First-principles data

r2SCAN meta-GGA predicts that Cu2ZnIrO6 in #146 has an E$_{f}$ of -0.86 eV per atom.

r2SCAN+rVV10 gives CsCaNdBr$_{6}$ in P$\bar{3}$1c, #163 an E$_{f}$ of -2.17 eV per atom.

r2SCAN meta-GGA gives Li3NpGe2Se6 in C2/m an E$_{f}$ of -1.00 eV per atom.

r2SCAN meta-GGA predicts that Li$_{5}$IrO$_{6}$ in C2/m, #12 has an E$_{f}$ of -1.67 eV per atom.

r2SCAN meta-GGA predicts that K$_{3}$PuSi$_{2}$O$_{7}$ in Cmcm, #63 has an E$_{f}$ of -2.83 eV per atom.

r2SCAN meta-GGA gives Ce4Fe3B6 in R-3m an E$_{f}$ of -0.37 eV per atom.

r2SCAN meta-GGA gives La$_{5}$In$_{4}$Ge in P4/mmm, #123 an E$_{f}$ of -0.68 eV per atom.

r2SCAN meta-GGA predicts that YZrZn$_{2}$ in P4/mmm, #123 has an E$_{f}$ of -0.29 eV per atom.

r2SCAN meta-GGA gives Hf$_{2}$Rh$_{5}$Ir in Pbam, #55 an E$_{f}$ of -0.79 eV per atom.

r2SCAN meta-GGA predicts that Ca$_{2}$Au$_{3}$Sn$_{5}$ in Cmc2$_{1}$, #36 has an E$_{f}$ of -0.44 eV per atom.

r2SCAN meta-GGA gives Y2Cu4Ge3Si in P-4m2 an E$_{f}$ of -0.51 eV per atom.

r2SCAN meta-GGA predicts that TaSb$_{3}$O$_{8}$ in Pc, #7 has an E$_{f}$ of -1.96 eV per atom.

r2SCAN meta-GGA gives Hf$_{2}$Zn$_{2}$In in P4/mbm, #127 an E$_{f}$ of -0.28 eV per atom.

r2SCAN+rVV10 gives Cs$_{3}$PrAc$_{2}$Se$_{6}$ in C2/m, #12 an E$_{f}$ of -2.07 eV per atom.

r2SCAN meta-GGA gives Sc$_{2}$NiPt$_{2}$Zn in Ibam, #72 an E$_{f}$ of -0.89 eV per atom.

r2SCAN+rVV10 predicts that Y$_{8}$CTe$_{3}$Se$_{3}$ in R$\bar{3}$m, #166 has an E$_{f}$ of -1.51 eV per atom.

r2SCAN meta-GGA gives ZrRuRh2B in P4/mmm an E$_{f}$ of -0.69 eV per atom.

r2SCAN meta-GGA predicts that Zn$_{6}$GaAl$_{12}$ in R$\bar{3}$, #148 has an E$_{f}$ of 0.05 eV per atom.

r2SCAN meta-GGA predicts that Ba$_{6}$Sr$_{12}$Ca in R$\bar{3}$, #148 has an E$_{f}$ of 0.04 eV per atom.

r2SCAN meta-GGA gives Na$_{2}$LaReN$_{4}$ in Pmn2$_{1}$, #31 an E$_{f}$ of -0.80 eV per atom.

r2SCAN meta-GGA gives Zr3Rh2IrZn3 in P-62m an E$_{f}$ of -0.66 eV per atom.

r2SCAN+rVV10 predicts that Cs$_{2}$NaPuAt$_{6}$ in Fm$\bar{3}$m, #225 has an E$_{f}$ of -1.32 eV per atom.

r2SCAN meta-GGA gives Ba8Ag2Sn in P1 an E$_{f}$ of -0.24 eV per atom.

r2SCAN meta-GGA gives Y5IrS4 in I4/mmm an E$_{f}$ of -1.96 eV per atom.

r2SCAN+rVV10 predicts that C40H34N4 in P-1 has an E$_{f}$ of 0.02 eV per atom.

r2SCAN meta-GGA gives Li$_{2}$NiPdH$_{6}$ in Fm$\bar{3}$m, #225 an E$_{f}$ of -0.29 eV per atom.

r2SCAN meta-GGA predicts that Cu$_{2}$MnGeTe$_{2}$S$_{2}$ in C2, #5 has an E$_{f}$ of -0.38 eV per atom.

r2SCAN meta-GGA predicts that Na$_{2}$HgCdF$_{8}$ in P$\bar{1}$, #2 has an E$_{f}$ of -2.04 eV per atom.

r2SCAN+U gives Li$_{2}$GaMoF$_{8}$ in Cmmm, #65 an E$_{f}$ of -2.96 eV per atom.

r2SCAN+rVV10 predicts that Cs$_{2}$Sr$_{3}$Cl$_{8}$ in C2/m, #12 has an E$_{f}$ of -2.69 eV per atom.

r2SCAN+rVV10 gives K$_{3}$TaSe$_{2}$S$_{2}$ in Fmm2, #42 an E$_{f}$ of -1.39 eV per atom.

r2SCAN meta-GGA gives SrCoGe$_{2}$ in Cmcm, #63 an E$_{f}$ of -0.36 eV per atom.